Calculated properties

Crystal	Space group	Functional	⟨q_Bader⟩(Sc) [e]	⟨q_Bader⟩(Mg) [e]	⟨q_Bader⟩(Zn) [e]
ScMg14Zn	P4/mmm	r2SCAN meta-GGA	0.82	0.10	-2.15